Simulation summary

CsRbK4Te2H2 [I4/mmm], uniaxial strain ε = -4.5% along [110] by r²SCAN => average transverse strain 1.034 %